| formula | space group | system | theory | remark | result |
|---|---|---|---|---|---|
| c-SrTiO3:Nb (Pm-3m) with Nb_Ti on 12.5% of Ti sites, 2.1×10²¹ cm⁻³ | - | neutral dopants on a regular lattice, r2SCAN cell of the dopant-free crystal, SOC off | r2SCAN | not checked against measurements; forms that distort the whole host were lower | Fermi level above the conduction band edge (undoped host with as many electrons in jellium) 0.227 eV |
| gas-phase dissociation ScH(OiPr)2⁺ (rearranged) → Sc(OiPr)2 + H⁺ | - | - | ωB97M-V//ωB97X-D3(BJ) | not checked against measurements | dissociation energy at 0 K 9.27 eV |
| aqueous half-reaction [Ni(HO2)(H2O2)(O2)(H2O)3] + e⁻ ⇌ [Ni(HO2)3(H2O)3]⁻ | - | ligand, in any protonation state: peroxide | PBE0-D3(BJ)/SMD//B3LYP-D4 with 12 explicit outer waters | the method's mean absolute error on like measurements is 0.19 V; a ligand is largely a radical, so the oxidation state is only formal | standard reduction potential vs SHE 0.53 V |
| Al2Te3 monolayer in the α-In2Se3 structural family | - | coherent switching, fixed cell | PBEsol | not checked against measurements; the gap closes away from the polar form, so it's sensitive to the k-mesh | switching barrier 66.97 meV per 5-atom cell |
| GaAs | - | zirconium substitutional on gallium, charge 0, 1 unpaired e⁻, defect conc. 1E20/cm³ | r²SCAN + T-matrix and Boltzmann transport | this method missed its lab check; leaves out scattering by the defect's spin or reorientation | mean phonon-defect scattering rate from the force-constant change alone (0.5 THz) 90 ns⁻¹; mean phonon-defect scattering rate from the force-constant change alone (1 THz) 57 ns⁻¹; mean phonon-defect scattering rate from the force-constant change alone (1.5 THz) 54 ns⁻¹; mean phonon-defect scattering rate from the force-constant change alone (2 THz) 100 ns⁻¹; mean phonon-defect scattering rate from the force-constant change alone (3 THz) 52 ns⁻¹; mean phonon-defect scattering rate from the force-constant change alone (4 THz) 4.8 ns⁻¹ |
| K-doped monoclinic Hf0.5Zr0.5O2 (P21/c) with K on 6.25% of cation sites and charge-compensating vacancies on 4.69% of O sites | - | unstressed, disorder represented by a single Hf15Zr15K2O61 quasirandom cell | PBEsol | not checked against measurements | shortest edge of the pseudocubic cell 5.111 Å; middle edge of the pseudocubic cell 5.213 Å; longest edge of the pseudocubic cell 5.308 Å |
| non-crystalline In-Zn oxide of metal composition In:Zn = 1:1 | - | O atom (bonded to 1 In and 3 Zn; 2.96 Å from the defect) at an O vacancy holding one H (charge -1; as H on metal; the missing O was bonded to 1 In and 2 Zn; nearest metals Zn at 1.7 Å, Zn at 1.9 Å, In at 2.1 Å, Zn at 3.3 Å and Zn at 3.5 Å) | r2SCAN | not checked against measurements; a learned potential made the glass; it may ionize in a larger cell; metals trap two of the electrons, and in HSE06 such forms are almost never as stable as charge +1; without the cell's charged background, about 0.2 eV higher per unit of positive charge; with the core hole its sign may differ | initial-state O 1s binding-energy shift (relative to its element's mean in the defect-free film) 0.30 eV; initial-state O 1s binding-energy shift (relative to the same atom without the defect) 0.39 eV |
| clean (10-10) facet of AlN | - | ordered monolayer of the phosphonic acid C12H24F3O3P (R-PO(OH)2 → RPO3H* + H*, R = 12,12,12-trifluorododecyl, H* on a surface anion) | r²SCAN+rVV10 on rev-vdW-DF2 geometries | this kind of calculation missed its lab check; at one density or more, protons moved, so the layer isn't quite the equation's product; at one density or more, the molecules pull a cation off the surface, and may etch it | packing density with the lowest energy per molecule (out of 2.59, 3.24 and 4.32) 3.24 molecules/nm² |
| rhombohedral perovskite LaAlO3 | - | carbon in an interstitial position, ground-state configuration along the migration path | PBEsol | rough, as the host's stress is far from linear; a rival form or path lies close; not checked against measurements | lowest principal value of the elastic dipole (positive if it expands the crystal) (charge -2, Fermi level at the valence band top) 11.1 eV; middle principal value of the elastic dipole (positive if it expands the crystal) (charge -2, Fermi level at the valence band top) 24.8 eV; highest principal value of the elastic dipole (positive if it expands the crystal) (charge -2, Fermi level at the valence band top) 30.8 eV |
| supported In_2 cluster on a single layer of MoTe2 | - | lowest-energy geometry found, no chemical reaction with the support | rev-vdW-DF2 | the same calculation in r2SCAN+rVV10 missed its lab check | binding energy per atom against isolated adatoms (positive if bound) 0.17 eV; energy to detach one atom as an isolated adatom 0.34 eV; binding energy per atom against free atoms (positive if bound) 1.35 eV |
| a-GeS2 | - | one Cl2 molecule, lowest-energy interstitial site of one cell, centre 3.49 Å from the nearest pristine host atom, shortest contact with the host Cl···S 2.54 Å | r²SCAN+rVV10 | not checked against measurements; a learned potential made the glass; for the intact gas, which may also react with the glass | solution energy (from the free gas, negative if bound) -0.71 eV; zero-point correction to the solution energy 0.02 eV |
| MgO | - | aluminum in an interstitial position, charge state +1 | PBEsol | - | distance from Al to O (the 3 nearest O) 1.80 Å; stretching force constant between Al and O (the 3 nearest O) 12.3 eV/Å²; distance from Al to Mg (the nearest Mg) 2.21 Å; stretching force constant between Al and Mg (the nearest Mg) 15.1 eV/Å² |
| HI(a) → H(a) + I(a) on the Ir(111) surface predosed with chlorine to a coverage of 7.8 atoms/nm² | - | lateral cell area: 1.03 nm² | harmonic transition-state theory on optB88-vdW//rev-vdW-DF2 | the same calculation in rev-vdW-DF2 missed its lab check on clean surfaces' barriers; the search may have missed a lower arrangement of the layer; any barrier to entering the layer is left out | log10 of the reaction probability per collision from the gas (300 °C, if the layer doesn't block it) -1.0 |
| clean Si(001)-2×1 | - | neutral S atom on Si's site, 2.36 nm² cell | r²SCAN+rVV10 | this method missed its lab check; includes a rearrangement of the surface; its electronic state is in doubt; the reference's carrier lies at the surface, so it depends on that one's depth | segregation energy from the ninth atomic layer to the third atomic layer (between the dimer rows) (negative if favourable) -0.22 eV |
| the gas-phase reaction NiCl2(AsH3) → NiCl2 + AsH3 | - | - | ωB97M-V//PBE0-D3(BJ) | this method missed its lab check | Gibbs energy of reaction at 500 K and 1 bar 2 kJ/mol; Gibbs energy of reaction at 700 K and 1 bar -22 kJ/mol |
| (0001) Al0.25Ga0.75N capped with Al2O3 | - | Al atom (bonded to 3 N at 1.90 to 1.99 Å and 1 Ga at 2.72 Å; 1.8 Å from the defect's centre; 3.7 Å into the Al0.25Ga0.75N from the interface at the Ga face (0001) of Al0.25Ga0.75N) at an N vacancy (charge -1; 4.0 Å into the Al0.25Ga0.75N from the interface at the Ga face (0001) of Al0.25Ga0.75N) in a stack | r²SCAN ΔSCF on HSE06 geometries | atoms' shifts narrowly missed their lab check; one small model of the interface; the glass has partly ordered; the frozen core made Al's shifts 12% off in test molecules | core-level Al 2p binding-energy shift (relative to the same atom without the defect) -0.58 eV |
| C | Fd-3m | B on C's site next to O on C's site, charge 0, spin 1/2, about Cs symmetry, nucleus: C with 4 C at 1.48 to 1.55 Å, 1.48 Å from the atom with the most spin | HSE06 | - | isotropic ¹³C hyperfine coupling a -28.1 MHz; axial ¹³C hyperfine coupling b (A∥ = a + 2b) 1.08 MHz; net spin on the atom (in its Voronoi cell) -0.004 electrons; net s spin on the atom (in its PAW sphere) -0.004 electrons; net p spin on the atom (in its PAW sphere) -0.018 electrons |
| Si0.5Ge0.5(100)-(2×1), with one H on each dimer atom | - | etch step (*Ge)(*Si)(*SiH)GeF + HF(g) → (*Ge)(*Si)GeF2 + *SiH2 (HF breaking the Ge-Si dimer bond), at the Ge that starts bonded to F at 1.77, Si at 2.40, Si at 2.46 and Ge at 2.44 Å, whose 2.46 Å bond breaks, 1.22 nm² cell | r²SCAN+rVV10 | one random arrangement of the alloy | length of the new Ge-F bond in the product 1.75 Å; length of the new Si-H bond in the product 1.48 Å |
| 4H-SiC | - | complex formed by a boron substitutional on silicon and a magnesium substitutional on silicon, 4H polytype, charge -2, C1 symmetry, local vibrational mode: the 3rd highest of 3, mostly of atoms other than the defect's B, in a phonon gap | PBEsol at r²SCAN's lattice | its lab check passed, but had no case like this | harmonic wavenumber 646 cm-1 |
| a-InGaZnO (In:Ga:Zn = 1:4:1) | - | 102 O atoms, quenched sample no. 5, free of defects | r2SCAN | such values missed their lab check; a learned potential made the glass | mean size of the quadrupole coupling C_Q of ¹⁷O (over all) 4.68 MHz; mean size of the quadrupole coupling C_Q of ¹⁷O (over the 78 bonded to 3 metals) 5.20 MHz; mean size of the quadrupole coupling C_Q of ¹⁷O (over the 24 bonded to 4 metals) 3.00 MHz |
| gas-phase EI fragmentation AlCl(NiPr2) + e⁻ → [NiPr2]⁺ (rearrangement ion) + AlCl + 2e⁻ | - | - | CCSD(T)//ωB97X-D3(BJ) | not checked against measurements | thermochemical threshold energy at 0 K 6.54 eV |
| NH2- and H-passivated Si(100)-2×1 (one of each per dimer, NH2 lining one side of the row and H the other) | - | intact adsorbed SiCl4, 0.85 nm⁻² coverage | r²SCAN on r²SCAN+rVV10 geometries | - | shift of the vacuum level by the adsorbate (relative to the adsorbate-free surface) 1.04 eV |
| hydroxylated (-111) surface of monoclinic HfO2 with 2.3 terminal and 2.3 bridging OH groups per nm² | - | Hf atom (bonded to 4 O, and to 2 O of the surface) of intact adsorbed Hf(OiPr)4, 0.57 nm⁻² coverage | PBEsol ΔSCF on r²SCAN+rVV10 geometries | its lab check passed, but had no case like this; its calibration, in a metal, may not carry over; less sure for a transition metal in a compound | core-level Hf 4f7/2 binding energy (from the vacuum level of the adsorbate-free surface, calibrated to one measured line) 20.74 eV |
| reaction Ru(acac)2(CO)2* → Ru(acac)2(CO)* + CO* on Al-terminated RuAl(100) precovered with 1.9 CH3CH(CH2)CH3 per nm² | - | 1.61 nm² cell, acac: acetylacetonate | harmonic transition-state theory on optB88-vdW//rev-vdW-DF2 | the same calculation in rev-vdW-DF2 missed its lab check on clean surfaces' barriers; may be too fast, as any rise to the separated fragments isn't counted | log10 of the forward rate constant in s⁻¹ (200 °C) 1.2; log10 of the forward rate constant in s⁻¹ (300 °C) 3.0; log10 of the forward rate constant in s⁻¹ (400 °C) 4.2; log10 of the reaction probability per collision from the gas (300 °C, if the layer doesn't block it) 0.0 |